DFT results

LC-ωPBE-D3(BJ)/SMD//B3LYP-D4 run on Si–C bond-breaking reaction of Si(OH)F2-CH2SiH3 (a cluster modeling SiC or SiCO) with F⁻ in water, 3 added explicit waters, c(etchant) = 1 mol/L, along the associative path (remark: this method missed its lab check) finished: largest free energy barrier at 25 °C measured from the reactants or any preceding minimum = 147.1 kJ mol⁻¹, log10 of the reaction rate per bond in 1/s from the Eyring equation at 25 °C with 1 M etchant = -13.0
r²SCAN-D4/SMD//B3LYP-D4 run on rupture of the silicon–carbon bond of the low-k organosilicate model compound SiF3-CH3 by HF in an aqueous medium, 4 added explicit waters, c(etchant) = 1 mol/L, along the associative path (remark: this method missed its lab check) finished: largest free energy barrier at 25 °C measured from the reactants or any preceding minimum = 124.6 kJ mol⁻¹, log10 of the reaction rate per bond in 1/s from the Eyring equation at 25 °C with 1 M etchant = -9.0
r²SCAN-D4/SMD//B3LYP-D4 run on the aqueous cleavage of the Sc-N bond of Sc(OH)2(H2O)-NHSc(OH)2(H2O) (a cluster model of ScN) by HCl, 3 further explicit waters, etchant at 1 mol/L, its parts already together, a path on which the metal first binds the new group (remark: this method missed its lab check; the metal has fewer neighbors than in many solids, so may react far more easily than its film; the metal may hold too few waters; ωB97M-V's barriers on metals are below measured ones; forms with a further bridge, which can be much lower, were left out) finished: largest free energy barrier at 25 °C measured from the reactants or any preceding minimum = 51.4 kJ mol⁻¹, common logarithm of the transition-state theory (TST) rate per bond per second with 1 molar pre-associated etchant at 25 °C = 3.8
DLPNO-CCSD(T)/CBS//B3LYP-D4 plus ωB97M-V/SMD solvation run on aqueous cleavage of the Si-Si bond of SiH3-SiH3 (a cluster model of silicon) by F⁻ with NH4⁺, 3 additional explicit water molecules, 1 M preassociated etchant, alternative associative pathway, not the lowest path found (remark: this method missed its lab check; rough, as a constrained structure stands in for a saddle) finished: largest free energy barrier at 25 °C measured from the reactants or any preceding minimum = 110.9 kJ mol⁻¹
ωB97M-V/C-PCM//B3LYP-D4 run on the aqueous cleavage of the Si-Ge bond of SiH(GeH3)F-GeH3 (a cluster model of SiGe) by F⁻, 3 further explicit waters, etchant at 1 mol/L, associative path (remark: this method missed its lab check; ωB97M-V's barriers for Ge and SiGe are far above those from measured etch rates) finished: largest free energy barrier at 25 °C measured from the reactants or any preceding minimum = 40.5 kJ mol⁻¹, log10 of the reaction rate per bond in 1/s from the Eyring equation at 25 °C with 1 M etchant = 5.7
r²SCAN-D4/SMD//B3LYP-D4 run on the aqueous oxidation of the Ge-H bond of Ge(GeH3)2(OH)-H (a cluster model of germanium) by HO2⁻, 3 further explicit waters, etchant at 1 mol/L, one-step oxidation (remark: this method missed its lab check; B3LYP-D4 and ωB97M-V disagree, so the saddle may be misplaced; ωB97M-V's barriers for Ge and SiGe are far above those from measured etch rates) finished: largest free energy barrier at 25 °C measured from the reactants or any preceding minimum = 63.1 kJ mol⁻¹, log10 of the reaction rate per bond in 1/s from the Eyring equation at 25 °C with 1 M etchant = 1.7
r²SCAN-D4/SMD//B3LYP-D4 run on aqueous cleavage of the Ti-N bond of Ti(NH2)3-NHTi(NH2)3 (a cluster model of a nitrogen-rich nitride of Ti) by F⁻, explicit solvation by 3 further H2O, 1 mol dm⁻³ etchant, mechanism in which the metal first coordinates the new ligand (remark: this method missed its lab check; rough, as its top isn't a saddle; the metal has fewer neighbors than in many solids, so may react far more easily than its film; the metal may hold too few waters; ωB97M-V's barriers on metals are below measured ones; forms with a further bridge, which can be much lower, were left out) finished: largest free energy barrier at 25 °C measured from the reactants or any preceding minimum = 31.3 kJ mol⁻¹, log10 of the reaction rate per bond in 1/s from the Eyring equation at 25 °C with 1 M etchant = 7.3
PBE0-D3(BJ)/SMD//B3LYP-D4 run on the aqueous cleavage of the Si-Cl bond of Si(SiH3)3-Cl (a cluster model of silicon after a halogen's etch) by HO2⁻ (keeping its O-O bond), 3 further explicit waters, etchant at 1 mol/L, an alternative to the lowest path found, associative path (remark: this method missed its lab check; rough, as a constrained structure stands in for a saddle) finished: largest free energy barrier at 25 °C measured from the reactants or any preceding minimum = 40.4 kJ mol⁻¹
ωB97M-V/SMD//B3LYP-D4 run on rupture of the Si–N bond of Si(OH)3-N(SiH3)2 (a molecular model of silicon nitride) by the HF2⁻ anion together with the NH4⁺ cation in water, 3 additional explicit water molecules, 1 M preassociated etchant, alternative associative pathway, not the lowest path found (remark: this method missed its lab check; ωB97M-V's Si-N barriers are far below those from measured etch rates) finished: largest free energy barrier at 25 °C measured from the reactants or any preceding minimum = 70.0 kJ mol⁻¹
ωB97M-V/C-PCM//B3LYP-D4 run on hydrolytic scission of the Si–O linkage of Si(NHSiH3)(OSiH3)(OH)-OSiH3, a molecular model of silicon oxynitride, facilitated by H3PO4 in aqueous medium, associative alternative to the lowest reaction path identified, at 1 M etchant with 3 more explicit waters (remark: this method missed its lab check) finished: largest free energy barrier at 25 °C measured from the reactants or any preceding minimum = 99.2 kJ mol⁻¹
PBE0-D3(BJ)/SMD//B3LYP-D4 run on hydrolytic Si–N scission mediated by aqueous H3PO4 in a Si(NH2)3-NHSiF3 cluster representing silicon nitride, 3 added explicit waters, c(etchant) = 1 mol/L, along the associative path (remark: this method missed its lab check; probably overstates the barrier, as another protonated group would leave first; ωB97M-V's Si-N barriers are far below those from measured etch rates) finished: maximum Gibbs energy rise from the reactants or any on- or off-path minimum to a later transition state at 25 °C = 116.5 kJ mol⁻¹, log10 of the reaction rate per bond in 1/s from the Eyring equation at 25 °C with 1 M etchant = -7.6
PBE0-D3(BJ)/SMD//B3LYP-D4 run on aqueous cleavage of the Si-H bond of Si(OH)-H on an edge of a ten-atom cage cut from silicon and capped with H, as on a (100) face (a cluster model of silicon) by water, associative pathway in pure water, 3 extra explicit H2O (remark: this method missed its lab check) finished: largest free energy barrier at 25 °C measured from the reactants or any preceding minimum = 93.6 kJ mol⁻¹, log10 of the reaction rate per bond in 1/s from the Eyring equation for pure water at 25 °C = -3.6
ωB97M-V/C-PCM//B3LYP-D4 run on aqueous oxidation of the Si-Si bond of Si(GeH3)2(OH)-SiH3 (a cluster model of SiGe) by HO2⁻, microsolvated by 3 additional H2O, c(etchant) = 1 mol/L, oxidation in multiple steps (remark: this method missed its lab check) finished: largest free energy barrier at 25 °C measured from the reactants or any preceding minimum = 39.8 kJ mol⁻¹, log10 of the reaction rate per bond in 1/s from the Eyring equation at 25 °C with 1 M etchant = 5.8
ωB97M-V/SMD//B3LYP-D4 run on aqueous cleavage of the Si-O bond of Si-OH at a corner of the cage Si4O6, whose other corners bear H (a cluster model of SiO2) by H3PO4, 3 added explicit waters, c(etchant) = 1 mol/L, along the associative path (remark: this method missed its lab check) finished: largest free energy barrier at 25 °C measured from the reactants or any preceding minimum = 52.6 kJ mol⁻¹, log10 of the reaction rate per bond in 1/s from the Eyring equation at 25 °C with 1 M etchant = 3.6, log_10 of the per-bond second-order Eyring rate constant (M⁻¹ s⁻¹) at 25 °C in the dilute limit = 3.6
r²SCAN-D4/SMD//B3LYP-D4 run on breaking of the Si-O bond in a cluster model of SiO2, Si(OH)F2-OSiH3, on reaction with OH⁻ in the aqueous phase, 3 added explicit waters, c(etchant) = 1 mol/L, along the associative path (remark: this method missed its lab check) finished: largest free energy barrier at 25 °C measured from the reactants or any preceding minimum = 50.8 kJ mol⁻¹, log10 of the reaction rate per bond in 1/s from the Eyring equation at 25 °C with 1 M etchant = 3.9
PBE0-D3(BJ)/SMD//B3LYP-D4 run on oxidative attack of H2O2 on the Ge–Si bond of the GeH(SiH3)(OH)–SiH3 cluster model of SiGe in water, microsolvated by 3 additional H2O, c(etchant) = 1 mol/L, oxidation in multiple steps (remark: this method missed its lab check; ωB97M-V's barriers for Ge and SiGe are far above those from measured etch rates) finished: largest free energy barrier at 25 °C measured from the reactants or any preceding minimum = 87.4 kJ mol⁻¹, log10 of the reaction rate per bond in 1/s from the Eyring equation at 25 °C with 1 M etchant = -2.5
LC-ωPBE-D3(BJ)/SMD//B3LYP-D4 run on the aqueous cleavage of the Si-H bond of Si(OH)F2-H by F⁻, 3 further explicit waters, etchant at 1 mol/L, associative path (remark: this method missed its lab check) finished: largest free energy barrier at 25 °C measured from the reactants or any preceding minimum = 94.9 kJ mol⁻¹, log10 of the reaction rate per bond in 1/s from the Eyring equation at 25 °C with 1 M etchant = -3.8
r²SCAN-D4/SMD//B3LYP-D4 run on rupture of the Si–N bond of Si(NH2)2F-NHSiH3 (a molecular model of silicon nitride) by the HF2⁻ anion together with the NH4⁺ cation in water, explicit solvation by 3 extra waters, 1 molar etchant in preassociated form, associative channel (remark: this method missed its lab check; probably overstates the barrier, as another protonated group would leave first; another path, with a much lower barrier, may be taken instead; ωB97M-V's Si-N barriers are far below those from measured etch rates) finished: largest free energy barrier at 25 °C measured from the reactants or any preceding minimum = 57.9 kJ mol⁻¹, common logarithm of the transition-state theory (TST) rate per bond per second with 1 molar pre-associated etchant at 25 °C = 2.7
LC-ωPBE-D3(BJ)/SMD//B3LYP-D4 run on breaking of the Si-Ge bond in a cluster model of SiGe, SiH2(OH)-GeH3, on reaction with OH⁻ in the aqueous phase, 3 added explicit waters, c(etchant) = 1 mol/L, along the associative path (remark: this method missed its lab check; ωB97M-V's barriers for Ge and SiGe are far above those from measured etch rates) finished: largest free energy barrier at 25 °C measured from the reactants or any preceding minimum = 62.3 kJ mol⁻¹, log10 of the reaction rate per bond in 1/s from the Eyring equation at 25 °C with 1 M etchant = 1.9
DLPNO-CCSD(T)/CBS//B3LYP-D4 plus ωB97M-V/SMD solvation run on the aqueous cleavage of the Si-N bond of Si(NH2)2F-NH2 (a cluster model of silicon nitride) by F⁻, 3 further explicit waters, etchant at 1 mol/L, associative path (remark: this method missed its lab check; ωB97M-V's Si-N barriers are far below those from measured etch rates) finished: largest free energy barrier at 25 °C measured from the reactants or any preceding minimum = 86.7 kJ mol⁻¹, log10 of the reaction rate per bond in 1/s from the Eyring equation at 25 °C with 1 M etchant = -2.4
ωB97M-V/C-PCM//B3LYP-D4 run on wet-etch step in which HCl in water breaks the Si-O bond of the SiO2 cluster model Si(OSiH3)2(OH)-OSiH3, 3 additional explicit water molecules, 1 M preassociated etchant, direct pathway without adduct formation (remark: this method missed its lab check) finished: largest free energy barrier at 25 °C measured from the reactants or any preceding minimum = 87.2 kJ mol⁻¹, common logarithm of the transition-state theory (TST) rate per bond per second with 1 molar pre-associated etchant at 25 °C = -2.5
ωB97M-V/SMD//B3LYP-D4 run on the aqueous cleavage of the Si-O bond of Si(OH)3-OH by H3PO4 with H3O⁺, 3 further explicit waters, etchant at 1 mol/L, its parts already together, associative path (remark: this method missed its lab check) finished: largest free energy barrier at 25 °C measured from the reactants or any preceding minimum = 48.1 kJ mol⁻¹, common logarithm of the transition-state theory (TST) rate per bond per second with 1 molar pre-associated etchant at 25 °C = 4.4
ωB97M-V/SMD//B3LYP-D4 run on aqueous reaction of H3PO4 with TaO(OH)2-NHTaO(OH)2 (a model cluster for the oxidised surface of tantalum nitride) that breaks the Ta–N bond, alternative path (not the lowest found) with the incoming ligand adding to the metal first, 3 extra explicit waters, 1 M etchant (remark: this method missed its lab check; the metal has fewer neighbors than in many solids, so may react far more easily than its film; the metal may hold too few waters; ωB97M-V's barriers on metals are below measured ones; forms with a further bridge, which can be much lower, were left out) finished: largest free energy barrier at 25 °C measured from the reactants or any preceding minimum = 69.6 kJ mol⁻¹
ωB97M-V/SMD//B3LYP-D4 run on the aqueous cleavage of the Si-O bond of Si(OH)3-OSiF3 (a cluster model of SiO2) by HF, 3 further explicit waters, etchant at 1 mol/L, associative path (remark: this method missed its lab check) finished: largest free energy barrier at 25 °C measured from the reactants or any preceding minimum = 40.9 kJ mol⁻¹, log10 of the reaction rate per bond in 1/s from the Eyring equation at 25 °C with 1 M etchant = 5.6, log_10 of the per-bond second-order Eyring rate constant (M⁻¹ s⁻¹) at 25 °C in the dilute limit = 5.6